Simulation summary

* TaRu2Sb (P4/mmm): MS2 density of electronic states g(E) within roughly 0.2 eV on either side of the Fermi level 0.820 states/eV per atom, Fermi velocity averaged over the Fermi surface 3.862 10⁵ m/s
* NbWSe2Te2 (P-6m2): r2SCAN+rVV10+SOC density of electronic states g(E) within roughly 0.2 eV on either side of the Fermi level 0.660 states/eV per atom
* Pt2Al3 (P-3m1): LDA density of electronic states g(E) within roughly 0.2 eV on either side of the Fermi level 0.174 states/eV per atom
* Ti2FeIr2NiAl2 (P-4m2): HSE06 density of electronic states g(E) within roughly 0.2 eV on either side of the Fermi level 0.256 states/eV per atom, Voigt–Reuss–Hill shear modulus 108.0 GPa, Hill-averaged Young's modulus 279.3 GPa, C11 398.6 GPa, C12 102.6 GPa, C13 171.7 GPa
* intermetallic FePt2Rh (I-4m2), at 4 gigapascals: r2SCAN density of electronic states g(E) within roughly 0.2 eV on either side of the Fermi level 0.951 states/eV per atom, Fermi velocity averaged over the Fermi surface 2.943 10⁵ m/s, spin polarisation near the Fermi level 0.03 %, highest spin magnetic moment among all atomic sites 3.403 Bohr magnetons
* indium manganese vanadium bromide (InMnVBr6) (P312): LDA density of electronic states g(E) within roughly 0.2 eV on either side of the Fermi level 0.568 states/eV per atom, spin polarisation near the Fermi level 99.34 %, highest spin magnetic moment among all atomic sites 4.622 Bohr magnetons
* Si7C (P-4m2), under biaxial strain of -2.4% in the (110) plane: LDA density of electronic states g(E) within roughly 0.2 eV on either side of the Fermi level 0.064 states/eV per atom, strain-induced change in total energy 12.71 meV atom⁻¹, average in-plane stress (tensile positive) -5.063 GPa
* lanthanum gallium germanide (LaGa2Ge2) (P-3m1): r2SCAN density of electronic states g(E) within roughly 0.2 eV on either side of the Fermi level 0.353 states/eV per atom, intraband plasma frequency ωp (isotropic average) 4.101 eV, unscreened plasma energy in the basal plane 4.828 eV, c-axis Drude plasma frequency 1.961 eV, orientationally averaged ρλ figure of merit 20.79 10⁻¹⁶ Ω m², (ρλ)_ab 15.45 10⁻¹⁶ Ω m²
* Zr3STe5 (P3m1): BEEF-vdW density of electronic states g(E) within roughly 0.2 eV on either side of the Fermi level 0.268 states/eV per atom
* 2H-TaS2 (P63/mmc): rVV10 density of electronic states g(E) within roughly 0.2 eV on either side of the Fermi level 0.828 states/eV per atom
* intermetallic Ni2CuMg3 (P-3m1): HSE06 density of electronic states g(E) within roughly 0.2 eV on either side of the Fermi level 0.366 states/eV per atom
* iron nickel phosphide (FeNiP) (P-62m), shear strain of +3.6% between the [11-20] and [0001] directions: PBEsol density of electronic states g(E) within roughly 0.2 eV on either side of the Fermi level 0.622 states/eV per atom, spin polarisation near the Fermi level -69.92 %, highest spin magnetic moment among all atomic sites 1.300 Bohr magnetons, strain-induced change in total energy 5.366 meV atom⁻¹, shear component of the stress tensor 4.508 GPa
* thallium mercury telluride (Tl2HgTe2) (P21/m): LDA density of electronic states g(E) within roughly 0.2 eV on either side of the Fermi level 0.448 states/eV per atom
* intermetallic HfTiW6 (Cmmm): r2SCAN density of electronic states g(E) within roughly 0.2 eV on either side of the Fermi level 0.906 states/eV per atom
* intermetallic YSc2Pd3 (P4/mmm): PBEsol density of electronic states g(E) within roughly 0.2 eV on either side of the Fermi level 0.655 states/eV per atom, Voigt–Reuss–Hill shear modulus 38.20 GPa, Hill-averaged Young's modulus 103.1 GPa, C11 155.7 GPa, C12 86.95 GPa, C13 93.42 GPa
* hafnium niobium vanadium nitride (HfNbV2N4) (P3m1): LDA (remark: doubtful: the average over energy may be far from the value at the Fermi level itself, and can even change the other way) density of electronic states g(E) within roughly 0.2 eV on either side of the Fermi level 0.310 states/eV per atom
* nickel germanide (NiGe) (P4/nmm): rVV10 density of electronic states g(E) within roughly 0.2 eV on either side of the Fermi level 0.351 states/eV per atom, Fermi velocity averaged over the Fermi surface 5.421 10⁵ m/s
* YSi2 (P6/mmm), +1.2% uniaxial strain along [1-100]: HSE06 density of electronic states g(E) within roughly 0.2 eV on either side of the Fermi level 0.546 states/eV per atom, Fermi velocity averaged over the Fermi surface 6.973 10⁵ m/s, uniaxial stress σ (positive in tension) -2.603 GPa
* intermetallic Pt2Al (I4/mmm): MS0 density of electronic states g(E) within roughly 0.2 eV on either side of the Fermi level 0.339 states/eV per atom, Fermi velocity averaged over the Fermi surface 9.061 10⁵ m/s, intraband plasma frequency ωp (isotropic average) 7.610 eV, unscreened plasma energy in the basal plane 7.816 eV, c-axis Drude plasma frequency 7.182 eV, orientationally averaged ρλ figure of merit 8.413 10⁻¹⁶ Ω m²
* NbAgCu4 (F-43m): HSE06 density of electronic states g(E) within roughly 0.2 eV on either side of the Fermi level 0.338 states/eV per atom, Voigt–Reuss–Hill shear modulus 68.60 GPa, Hill-averaged Young's modulus 178.5 GPa, C11 226.2 GPa, C12 111.0 GPa, C44 77.12 GPa
* dysprosium manganese silicide (DyMn2Si2) (I4/mmm): HSE06 density of electronic states g(E) within roughly 0.2 eV on either side of the Fermi level 0.240 states/eV per atom, spin polarisation near the Fermi level -28.88 %, highest spin magnetic moment among all atomic sites 5.002 Bohr magnetons
* intermetallic HfTaCd (P4/nmm): LDA (VWN) density of electronic states g(E) within roughly 0.2 eV on either side of the Fermi level 0.710 states/eV per atom
* intermetallic Pd5Sn (C2), in the Ag5Sn lattice: PBEsol density of electronic states g(E) within roughly 0.2 eV on either side of the Fermi level 0.805 states/eV per atom
* TaNb5 (Cmmm): optB88-vdW density of electronic states g(E) within roughly 0.2 eV on either side of the Fermi level 1.505 states/eV per atom